First-principles data

According to mBEEF, Si₆GeC₅ in No. 157 has an energy of mixing from SiC and SiGe in the P63mc structure of 225.4 meV/atom.